Simulation summary

At the a learned potential, in random cells that it relaxed and DFT didn't level, rhombohedral Cd₂In₃Sn₃O₁₂ [R3] (pair: In Sn) shows a chemical ordering energy from an ML potential on its own optimized structures, without DFT reoptimization of 14 meV atom⁻¹.